{"compound": "N dangling bond (backed by two Si) with added F near the interface of Si3N4 on the polar faces of GaN", "system": "Si3N4/GaN interface #2 (N-polar, (000-1)), 1.8 Å on the amorphous Si3N4 side", "method": "r2SCAN", "remark": "one site in one model; a metastable level in HSE06; the glass itself may hold the carrier; a lower structure may be missing; a nearby site is lower; a lower state of another sort isn't counted; the carrier is trapped on other atoms nearby; the same calculation in HSE06 missed its lab check", "transition level above valence band of GaN (+1/0) [eV]": 0.55}
{"compound": "SiC", "space_group": "P63mc", "system": "6H phase, sheared along [1-100] on (0001), remaining stresses zero", "method": "r2SCAN", "shear modulus (at small strain) [GPa]": 176}
{"compound": "tetragonal (P42/nmc) ZrO2 with Sr on 6.25% of the cation sites and Ta on 12.5% of the cation sites", "system": "stress-free, one quasi-random Zr26Ta4Sr2O64 cell", "method": "HSE06 on r²SCAN+rVV10 geometries", "remark": "not checked against measurements; the tetragonal cell is distorted, and is tetragonal only on average", "theoretical band gap (counting any defect levels) [eV]": 5.38}
{"compound": "2×1-reconstructed silicon (100) surface with each dimer capped by one NH2 and one H, every NH2 at the same end along the row", "system": "reaction N-H* + AlCl3 → N-AlCl2* + HCl (first ligand exchange), calculated in a cell of 1.18 square nanometers", "method": "r²SCAN+rVV10", "change in the cell's outward dipole (after the step, with any gaseous product gone, from the surface before the step) [e Å]": -0.61}
{"compound": "low-cristobalite SiO2(101) with 4.9 single silanol groups per square nanometre", "system": "reaction O-Mn(C5H5)* + H2S → O-Mn(SH)* + CpH (co-reactant's ligand exchange; following O-H* + MnCp2 → O-Mn(C5H5)* + CpH; the grafted Mn is bonded to one O and one OH of the surface), cell cross-section 1.63 nm² parallel to the surface", "method": "transition-state theory on ωB97M-V//r²SCAN+rVV10", "remark": "r2SCAN+rVV10 missed its lab check on barriers; the reference surface isn't in its lowest form; the reference surface relaxed to a lower form", "log10 of the rate constant of crossing the barrier in s⁻¹ (from the adsorbed state, 300 °C)": 6.8, "log10 of the rate constant of crossing the barrier in s⁻¹ (from the adsorbed state, 400 °C)": 7.6}
{"compound": "ZnF2 (101) surface", "system": "reaction ZnCl* + F* + SiCl4(g) → ZnCl2* + SiFCl3(g) at a top Zn atom (originally bonded to 5 F), simulation cell with a 1.32 nm² cross-section parallel to the surface", "method": "r²SCAN+rVV10", "remark": "not checked against measurements; a state may be metastable", "reaction energy of the ligand's uptake [eV]": -0.81}
{"compound": "GaN", "system": "Sc replacing Ga paired with F in an interstitial position (Sc_Ga–F_i), total spin moment of 0 μB in the +1 charge state and 1 μB in the 0 charge state", "method": "HISS", "remark": "the same atoms are lower as another defect; a lower electronic state was found; one charge is never the lowest (negative U); one vibration describes it poorly; from an extrapolated curve; such values missed their lab check", "Huang Rhys factor (charge 0, from the geometry of charge +1)": 120}
{"compound": "N_O defect near the interface between amorphous Al2O3 and the amorphous InGaZnO4 beneath it", "system": "z = 0.2 Å into amorphous InGaZnO4, with z = 0 at interface 1", "method": "r2SCAN", "remark": "one site in one model; a metastable level in HSE06; the glass itself may hold the carrier; includes a wider rearrangement of the stack; its depth differs with its charge; the same calculation in HSE06 missed its lab check", "transition level above valence band of amorphous InGaZnO4 (+4/+3) [eV]": 1.10}
{"compound": "amorphous In-Ga-Zn oxide (In:Ga:Zn = 4:1:1)", "system": "O atom (bonded to 3 In; 3.67 Å from the defect) at interstitial H (charge -1; as H on metal; nearest metals Ga at 1.6 Å, In at 2.0 Å, In at 3.1 Å, In at 3.3 Å and In at 3.4 Å)", "method": "HSE06 on r²SCAN geometries", "remark": "such values missed their lab check; a learned potential made the glass; usually not the lowest form at this charge; includes a lasting rearrangement of the glass", "quadrupole coupling C_Q of ¹⁷O [MHz]": 5.37}
{"compound": "SiO2/GaN system (polar GaN orientations)", "system": "O vacancy (charge +2; 0.7 Å into the amorphous SiO2 from the interface at the Ga face (0001) of GaN; nearest its centre are N at 2.3 Å, Ga at 2.3 Å and Si at 2.4 Å) in a stack", "method": "PBEsol on HSE06 geometries", "remark": "atoms' shifts narrowly missed their lab check; one small model of the interface", "initial-state O 1s binding-energy shift caused by the defect (one atom 2.9 Å from the defect's centre) [eV]": 2.14, "initial-state Ga 2p binding-energy shift caused by the defect (one atom 3.0 Å from the defect's centre) [eV]": 0.82, "initial-state N 1s binding-energy shift caused by the defect (one atom 3.0 Å from the defect's centre) [eV]": 1.04, "initial-state O 1s binding-energy shift caused by the defect (one atom 3.1 Å from the defect's centre) [eV]": 0.83, "initial-state N 1s binding-energy shift caused by the defect (one atom 3.1 Å from the defect's centre) [eV]": 0.94, "initial-state Ga 2p binding-energy shift caused by the defect (one atom 3.3 Å from the defect's centre) [eV]": 1.32}
{"compound": "TiC", "space_group": "Fm-3m", "system": "cleavage on the (211) plane, a cut that shares one atomic plane's atoms between the two sides, with C outermost on one side and Ti on the other", "method": "PBEsol on rescaled r²SCAN geometries", "remark": "not checked against measurements; may depend on the slab's thickness; the clean faces are a reconstruction, which may need heat to form", "relaxed work of separation (both faces together, in the 1×1 cell) [J/m²]": 6.81}
{"compound": "the reaction BH3* → BH2* + H* on Ir(111) precovered with 1.9 hfac per nm²", "system": "1.61 nm² cell, hfac: hexafluoroacetylacetonate", "method": "rev-vdW-DF2", "remark": "not checked against measurements", "reaction energy (each species adsorbed separately) [eV]": 0.05}
{"compound": "antipolar orthorhombic (Pbca) HfO2 co-doped with 6.25 cat.% Sr and 6.25 cat.% W", "system": "fully relaxed, single Hf28Sr2W2O64 SQS", "method": "HSE06 on r²SCAN+rVV10 geometries", "remark": "not checked against measurements", "theoretical band gap (counting any defect levels) [eV]": 3.72}
{"compound": "monoclinic ZrO2", "space_group": "P21/c", "system": "Cl replacing O paired with F in an interstitial position (Cl_O–F_i), charge -1, spin 1/2, on the O site with 3 Zr at a mean 2.09 Å, about C1 symmetry, nucleus: Zr with 6 O at 2.12 to 2.30 Å and 1 Cl at 2.48 Å, with the most spin", "method": "DD-PBE0 on HSE06 geometries", "net spin on the atom (in its Voronoi cell) [electrons]": 0.426}
{"compound": "wurtzite AlN", "space_group": "P63mc", "system": "Ta on Al's site, net spin 2 μB at charge 0 and 3 μB at charge -1", "method": "HSE06", "remark": "such values missed their lab check", "relaxation energy (charge 0, from the geometry of charge -1) [eV]": 1.12, "Huang Rhys factor (charge 0, from the geometry of charge -1)": 31, "effective phonon energy (charge 0, along the 0/-1 configuration coordinate) [meV]": 31, "relaxation energy (charge -1, from the geometry of charge 0) [eV]": 0.78, "Huang Rhys factor (charge -1, from the geometry of charge 0)": 23, "effective phonon energy (charge -1, along the 0/-1 configuration coordinate) [meV]": 27}
{"compound": "(111) face of bare aluminum", "system": "ordered monolayer of the alkyne C12H5F17 (R-C≡CH → RCC* + ½ H2, R = 1H,1H,2H,2H-perfluorodecyl)", "method": "rev-vdW-DF2", "remark": "this kind of calculation missed its lab check", "packing density with the lowest energy per molecule (out of 2.42, 2.9 and 3.63) [molecules/nm²]": 2.42}